First-principles data

A Cl atom (bonded to Ta; accepting an H bond from N; one of 5 alike) of intact adsorbed TaCl5 on amorphous Si3N4 with 4.3 NH2 and 4.3 NH per nm² (coverage 0.86 per nm²) was studied in HSE06 ΔSCF on r2SCAN+rVV10 geometries (remark: not checked against measurements; one small patch, and a learned potential made the glass; the surface is metastable, as it has a lower form; a bond of the surface opens), where its core-level Cl 2p3/2 binding-energy shift relative to Cl bonded to Ta in gaseous TaCl5, a mean over 5 such atoms equals -3.42 eV.

F in-diffusion at the Mo/Si-terminated tetragonal MoSi2(110) surface (the most weakly bound atom of an adsorbed layer of 9.3 F atoms/nm² (5 per cell), with the others left on the surface, from its most stable site on the surface to that 2.15 to 4.3 Å deep) was studied in RPBE on rescaled rev-vdW-DF2 geometries (remark: not checked against measurements; metastable, as a structure with a displaced host atom lies lower; a lower route may have been missed; the saddle leads to a state with another adatom moved; not the effective barrier, as the route passes a lower minimum that would trap the atom), where its energy of the saddle point relative to the starting site, without zero-point energy equals 4.76 eV.

The band of the C-H stretch of CH3 bonded to Mo and Si (the lower in wavenumber of 2 such; 2 modes per cell) at the reacting site before the step Cl* + SiMe3* → SiMe3Cl (earlier: SiMe3Cl dissociates at its bond to Cl) on bare Mo(110) surface (1.1 nm² surface cell) was studied in rev-vdW-DF2 (remark: such values missed their lab check in r2SCAN+rVV10), where its intensity-weighted average harmonic wavenumber equals 2522 1/cm.

Within r²SCAN, a Zn atom (bonded to 4 O; 3.53 Å from the defect) at an O vacancy holding one H (charge +1; as H on metal; the missing O was bonded to 4 In; nearest metals In at 1.9 Å, In at 2.4 Å, In at 2.4 Å, In at 2.8 Å and Zn at 3.5 Å) in indium zinc oxide (amorphous, 2 In per 1 Zn) (remark: such values missed their lab check; a learned potential made the glass) is found to have a QCC C_Q for Zn-67 of 9.3 MHz and a η (EFG) of 0.74.

Within r2SCAN on HSE06 geometries, the Mg–C complex (MgB–CB) in h-BN (at the measured lattice, charge +1, spin 1/2, about C1 symmetry, nucleus: Mg with 4 N at 1.94 to 2.14 Å, part of the defect, 1.97 Å from the atom with the most spin) is found to have a ²⁵Mg quadrupolar coupling constant C_Q of -8.32 MHz and a N↑ − N↓ in the atom's Voronoi cell of 0.002 electrons.

Ta(NtBu)(NEt2)3 adsorbed on bare rutile SnO2(110) (coverage 0.58 × 10¹⁴ cm⁻², molecular state) was studied in rev-vdW-DF2//r2SCAN+rVV10 (remark: not checked against measurements; the gap nearly closes, so it's sensitive to the cell and method; depends on the slab's thickness), where its adsorption energy, defined as E(adsorbate/surface) − E(surface) − E(free adsorbate) equals -2.78 eV.

Within HSE, the Li–Hf complex (LiAl–HfAl) in AlN (charge 0, spin 1/2, about C1 symmetry, nucleus: Al with 4 N at 1.87 to 1.89 Å, 1.89 Å from the atom with the most spin, the higher in isotropic coupling's size of 2 such) (remark: the isotropic part lacks core polarization) is found to have an isotropic ²⁷Al HFCC of -28.9 MHz and a ²⁷Al dipolar hyperfine coupling b (A_∥ = a_iso + 2b) of 1.24 MHz.

An O atom (neighbours Ga at 1.97 Å (which has 6 O), In at 2.06 Å (5 O), In at 2.22 Å (6 O), Ga at 2.30 Å (5 O); 2.05 Å from the defect) at an O vacancy (charge +2; the missing O was bonded to 2 In and 1 Ga; nearest metals In at 2.2 Å, In at 2.2 Å, Ga at 2.9 Å, In at 3.1 Å and Ga at 3.2 Å) in indium gallium oxide (amorphous, 2 In per 1 Ga) (broadening width 1 eV, energies corrected to reproduce the experimental peak in ZnO) was studied in r2SCAN with a full core hole (remark: such values missed their lab check; a learned potential made the glass), where its photon energy at which the O K-edge absorption cross section first reaches 0.25 Mb equals 531.32 eV, its O K-edge absorption centroid position in the 528–548 eV window equals 538.57 eV, its O K-edge NEXAFS peak position (1st of 3) equals 534.5 eV, its energy position of oxygen K-edge XANES peak 2 of 3 equals 538.5 eV and its energy of the 3rd of 3 absorption maxima at the oxygen K edge equals 541.7 eV.